First-principles data

According to GFN1-xTB (tight binding), MoSi$_4$C$_5$ in P3m1 has a bulk modulus of 173 GPa. When Fe (bcc, Im-3m) is measured, the bulk modulus is 172 GPa. At the PBEsol level, epsilon-Fe shows a bulk modulus of 325 GPa.